First-principles data

At the DFT (PBE) level, K2SeBr6 (space group Fm-3m, #225) (-1% uniaxial strain along [110]) (remark: doubtful) shows a direction-averaged hole mass mh (harmonic mean) of 1.141 mₑ.
According to DFT (PBEsol), Ta2Ti3CN4 (space group Cm, #8) has a ΔEf of -1.23 eV per atom.
According to PBE+U, Tl2CoAlF7 (space group Imma, #74) has an average volume per atom of 15.3 A^3/atom.
According to PBE+SOC, HfTiVN3 (space group P3m1, #156) (on the lattice of HfTiNbN3) has a near-Fermi-level density of states (DOS, window half-width ≈ 0.2 eV) of 0.551 states/eV per atom.
At the DFT (PBE) level, a two-dimensional (2D) nanosheet of NbWS4 shows a near-Fermi-level density of states (DOS, window half-width ≈ 0.2 eV) of 0.446 states/eV per atom.
At the DFT-LDA level, a two-dimensional (2D) nanosheet of CoC2N2S2 (+3% biaxial strain in its plane) shows a magnetic moment of 0.14 μ_B/atom.
At the DFT (PBEsol) level, Fe2PtPd3Ni2 (space group Amm2) (+2.4% uniaxial strain along [010]) shows a magnetic moment of 1.14 μ_B/atom.
At the GFN1-xTB (tight binding) level, ordered In0.375Ga0.625P (space group P3m1, #156) shows a lowest Γ-point phonon frequency excluding acoustic modes (imaginary reported as negative) of 28.52 1/cm.
According to PET-OMAD-S (machine-learned potential), ordered Hg0.5Cd0.5S0.5Te0.5 (space group R3m, #160) (-0.75% biaxial strain in the (10-10) plane) has an average volume per atom of 29.3 A^3/atom.
According to DFT (PBE), ScBiAl2O6 (space group R3, #146) (+1.6% uniaxial strain along [0001]) has an average lateral strain of -0.231 %.
According to DFT (PBEsol), ordered Ge0.25Si0.75 (space group R3m, #160) (-1% biaxial strain in the (0001) plane) has an average volume per atom of 20.4 A^3/atom.
According to r2SCAN meta-GGA, ordered ZnSe0.5Te0.5 (space group P3m1, #156) (-1.5% biaxial strain in the (11-20) plane) has an average volume per atom of 24.9 A^3/atom.
According to DFT-LDA, ZrTi3Si2Ge2 (space group Pm) (+0.8% biaxial strain in the (010) plane) has a calculated energy gap of 0.00 eV.
According to DFT (PBEsol), In4As3Sb (space group Cm) (+2% biaxial strain in the (001) plane) has a strain-induced change in total energy of 5.819 meV atom⁻¹ and an avg. in-plane stress (+ = tension) of 1.558 GPa.
At the PBE+D2 level, SnFeGe (space group Ima2, #46) (spins ferromagnetic) shows a calculated energy gap of 0.00 eV.
At the MACE-MPA-0 (machine-learned potential) level, ZrNb2N3 (space group C2/m, #12) shows a ΔEf of -1.22 eV per atom.
According to DFT (PBEsol), CdAlInTe4 (space group I-4) (at 2 GPa) has a lattice parameter along the a axis of 6.014 Å, a lattice parameter c of 12.01 Å, a density ρ of 5.846 g/cm³, an average nearest-neighbor distance ⟨dNN⟩ of 2.663 Å, a minimum first-shell distance around Cd of 2.790 Å and a first-shell Cd bond distance (max.) of 2.790 Å.
At the DFT (PBEsol) level, TaOsAuZn (space group P4mm, #99) (at 8 GPa) shows a near-Fermi-level density of states (DOS, window half-width ≈ 0.2 eV) of 0.656 states/eV per atom and an average Fermi velocity of 3.296 10⁵ m/s.
At the DFT (PBE) level, a two-dimensional (2D) nanosheet of ordered Sn0.5Ge0.5F4 shows an average nearest-neighbor distance ⟨dNN⟩ of 1.852 Å, a distance between the outermost atomic planes of 3.793 Å, a lattice parameter along the a axis of 5.664 Å and an average distance from the Ge site to its 6 nearest neighbors of 1.852 Å.
At the PET-OMat-S (machine-learned potential) level, InAu2BiSb2 (space group R3m, #160) shows a ΔEf of -0.05 eV per atom.
At the HSE06@PBE level, GeSi11 (space group Cm, #8) shows a calculated energy gap of 0.94 eV.
At the DFT (PBE) level, CaZnF4 (space group I41/amd) shows a density ρ of 4.060 g/cm³, an average nearest-neighbor distance ⟨dNN⟩ of 2.263 Å, a lattice parameter along the a axis of 5.308 Å, a lattice parameter c of 10.54 Å and an average distance from the Ca site to its 8 nearest neighbors of 2.340 Å.
According to DFT (PBE), B3NP2 (space group P3m1, #156) (-0.75% uniaxial strain along [11-20]) has an average lateral strain of 0.167 %.
According to DFT (PBEsol), a two-dimensional (2D) nanosheet of RbI has a lowest Γ-point phonon frequency excluding acoustic modes (imaginary reported as negative) of 19.60 1/cm.